Zr3Au4Ge2 (P-62m) by r²SCAN => PDOS(EF) of zirconium 4d orbitals per eV per atom of Zr 0.87, PDOS(EF) of gold 5d orbitals per eV per atom of Au 0.088, PDOS(EF) of germanium 4s orbitals per eV per atom of Ge 0.007, PDOS(EF) of germanium 4p orbitals per eV per atom of Ge 0.12
La4Ga2N (I4/mmm) by r²SCAN => PDOS(EF) of lanthanum 5d orbitals per eV per atom of La 0.54, PDOS(EF) of lanthanum 4f orbitals per eV per atom of La 0.072, PDOS(EF) of gallium 4s orbitals per eV per atom of Ga 0.008, PDOS(EF) of gallium 4p orbitals per eV per atom of Ga 0.76, PDOS(EF) of nitrogen 2p orbitals per eV per atom of N 0.034